DFT results

Be2GeO4 (I-42d, tetragonal), temperature: 300, bands: hse06, carriers: electrons, doping: 19 / r2SCAN's bands fitted to HSE06's (with spin-orbit coupling) / band-gap energy of the bands employed, from HSE06 with spin-orbit coupling (SOC) 6.01 eV
RbCd6 (P-31m, trigonal) / r2SCAN+rVV10 / calculated density 6.08 g/cc / energy above the convex hull of competing phases 65 meV per atom / cohesive energy 1.29 eV per atom / density of states at the Fermi level 0.24 per eV per atom
Zr2Bi (I4/mmm, tetragonal) / r2SCAN+rVV10 / calculated bandgap 0.0 eV
PoO2 (P-3m1) / HSE06 hybrid DFT / calculated bandgap 1.2 eV